Formula; Space group; Case; Theory; Remark; Result
trigonal Fr3HI2; P-3m1; -; r2SCAN+rVV10; -; "⟨q_Bader⟩(Fr) 0.80 e; ⟨q_Bader⟩(H) -0.77 e; ⟨q_Bader⟩(I) -0.81 e"
monoclinic C16H14NPS2; Pc; -; r2SCAN+rVV10; -; "hole effective mass at 8° from [101] 16 m0; hole effective mass at 12° from [10−1] 24 m0"
C9H7NO4Zn; C2/c; -; r2SCAN+rVV10 shifted to the HSE06 gap; -; "index of refraction at 589 nm for light polarized 10° from the c-axis 1.64; n (E ∥ b, λ = 589 nm) 1.91; refractive index (589 nm, nearly ⊥ bc plane) 1.95"
Y3PdAgAuIn3; P-6; -; r²SCAN; -; "elastic stiffness constant C11 146 GPa; elastic stiffness constant C12 53.8 GPa; elastic stiffness constant C13 74.9 GPa; elastic stiffness constant C33 101 GPa; elastic stiffness constant C44 57.9 GPa"
CuCdGaS3; Cm; -; r²SCAN; -; "elastic stiffness constant C11 125 GPa; elastic stiffness constant C12 43.3 GPa; elastic stiffness constant C13 57.1 GPa; elastic stiffness constant C22 117 GPa; elastic stiffness constant C23 56.4 GPa; elastic stiffness constant C33 114 GPa"
orthorhombic AlZn3Hf4; Pmm2; -; r²SCAN; -; "N_5d(E_F) of Hf in states/(eV·Hf atom) 1.03; N_3d(E_F) of Zn in states/(eV·Zn atom) 0.024; N_3p(E_F) of Al in states/(eV·Al atom) 0.21"
monoclinic Ag2ICl4; C2/m; -; r2SCAN+rVV10; -; "Ag 4d orbital occupancy per atom 9.7; silver 4d band centre (filled states only, Fermi level at zero) -2.44 eV; I 5p orbital occupancy per atom 4.6; iodine 5p band centre (filled states only, Fermi level at zero) -2.29 eV; Cl 3p orbital occupancy per atom 5.5; chlorine 3p band centre (filled states only, Fermi level at zero) -2.78 eV"
monoclinic Au2La6ON; P2_1/c; -; r2SCAN+rVV10; -; "V_zz at the O nucleus 0.64 ×10²¹ V/m²; EFG asymmetry parameter η at the O site 0.82; unsigned quadrupole coupling constant (QCC) of O 0.398 MHz; highest nuclear quadrupole resonance frequency of oxygen 0.108 MHz; V_zz at the N nucleus -0.46 ×10²¹ V/m²; EFG asymmetry parameter η at the N site 0.96"
rhombohedral Co6Nb4Ta3; R-3m; -; r²SCAN; -; "distance between nearest cobalt atoms 2.41 Å; shortest Ta–Co bond length 2.50 Å; distance between nearest niobium atoms 2.56 Å; shortest Nb–Co bond length 2.69 Å; shortest Ta–Nb bond length 2.72 Å"
orthorhombic Sn4Mg4La3; Immm; -; r²SCAN; -; "average Bader volume per La atom 26.1 Å^3; average Bader volume per Mg atom 8.4 Å^3; average Bader volume per Sn atom 48.3 Å^3"
Ti3SnO; Pm-3m; -; r²SCAN; -; "average Bader volume per Ti atom 11.8 Å^3; average Bader volume per Sn atom 28.9 Å^3; average Bader volume per O atom 10.1 Å^3"
Rb2FeSe2; Ibam; -; r2SCAN+rVV10; -; "electron effective mass m_e* along the c direction 2.4 m0; electron effective mass along the a axis 44 m0"
tetragonal Ta2YSi2; I4/mmm; -; r²SCAN; -; "ratio of absorption cross-section to particle volume for a small sphere suspended in water at wavelengths of 400 to 700 nm 12 μm²/μm³; ratio of absorption cross-section to particle volume for a small sphere suspended in water at wavelengths of 700 to 1350 nm 5.0 μm²/μm³"
orthorhombic Ga2In2IrCa; Pmma; -; r²SCAN; -; "plasma energy 3.56 eV; square root of the mean-square Fermi velocity 7.17 ×10⁵ m/s; product of resistivity and mean free path 29.2 ×10⁻¹⁶ Ω m²; minimum plasma frequency 2.99 eV; maximum Drude plasma frequency 4.34 eV; resistivity × MFP along the best axis 19.4 ×10⁻¹⁶ Ω m²"
orthorhombic WTa3; Immm; -; r²SCAN; -; "⟨q_Bader⟩(Ta) 0.30 e; ⟨q_Bader⟩(W) -0.91 e"
cubic RuSrRa2O6; Fm-3m; -; r²SCAN; -; N(E_F) with SOC 0.54 per eV per atom
monoclinic BiRhAs; P2_1/c; -; r²SCAN; -; bulk modulus B 115 GPa
LaFeO4; I41/amd; -; r2SCAN + SOC; -; "magnetocrystalline anisotropy constant -2.84 MJ/m³; magnetocrystalline anisotropy energy -1.6 meV per magnetic atom; net spin magnetization 0.39 T"
tetragonal Rh5WMg2B2; P4/mbm; -; r²SCAN; -; computed SOC-corrected band gap 0.00 eV
Sc3O3Se; R-3; -; r²SCAN; -; "⟨q_Bader⟩(Sc) 1.86 e; ⟨q_Bader⟩(O) -1.40 e; ⟨q_Bader⟩(Se) -1.36 e"
ThNi2H2; P6/mmm; -; r²SCAN; -; "ε_1 at 633 nm -8.6; dielectric loss factor ε″ at 633 nm wavelength 17"
Pd4AgP; C2/c; -; r²SCAN; -; "unscreened intraband plasma energy 4.07 eV; minimum unscreened plasma energy over polarizations 3.51 eV; −ε_1/ε_2 at 633 nm 0.12; total solar absorptance of an opaque surface 41 %; light transmittance τ_v of a 10 nm layer 29 %; spectral extent of optical hyperbolicity 0.00 eV"
triclinic MnCa2SbO6; P-1; -; r2SCAN+U shifted to the HSE06 gap; -; "refractive index n (λ → ∞) 2.01; electronic contribution to the dielectric constant 4.04; n(589 nm) 2.07; Δn (long-wavelength limit) 0.100; Δn at 589 nm 0.123; threshold energy for direct absorption of 1 per micrometer 3.82 eV"
triclinic GaAg2BaF8; P-1; -; r²SCAN; -; "shortest Ga–F bond length 1.89 Å; shortest Ag–F bond length 2.18 Å; shortest Ba–F bond length 2.61 Å"
hexagonal Ga6Y2La; P6/mmm; -; r²SCAN; -; "ε_1 at 633 nm 0.51; dielectric loss factor ε″ at 633 nm wavelength 21"
hexagonal AlMo2Nb2C3; P6_3/mmc; -; r²SCAN; metallic, and in good metals electrons carry most of the heat; "K/μ 1.85; longitudinal acoustic velocity 7.44 km/s; S-wave velocity V_S 4.17 km/s; mean sound velocity v_m 4.64 km/s; T_Debye 596 K; theoretical minimum κ_L 1.6 W/(m·K)"
triclinic NpK4O5; P-1; 237Np Mössbauer spectroscopy; r²SCAN; -; Np isomer shift relative to NpAl2 -56 mm/s
tetragonal Zn2Ag6Ba; P4/mmm; -; r²SCAN; -; "reflectance (λ = 450 nm) 78 %; reflectance (λ = 550 nm) 81 %; reflectance (λ = 633 nm) 82 %; reflectance (λ = 650 nm) 82 %"
SrVP; P4/nmm; -; r2SCAN+rVV10; -; "⟨q_Bader⟩(Sr) 1.01 e; ⟨q_Bader⟩(V) 0.87 e; ⟨q_Bader⟩(P) -1.88 e"
orthorhombic La6Ge2Si; Immm; -; r²SCAN; -; resistivity–mean free path product along the worst axis 69.6 ×10⁻¹⁶ Ω m²
Ag2Au6Ge; Cmmm; -; r²SCAN; -; "interband ε_2 at 3 eV 7.1; interband ε_2 at 5 eV 5.4"
C14H8Br6; P-1; -; r2SCAN+rVV10; -; "⟨q_Bader⟩(C) -0.01 e; ⟨q_Bader⟩(H) 0.10 e; ⟨q_Bader⟩(Br) -0.11 e"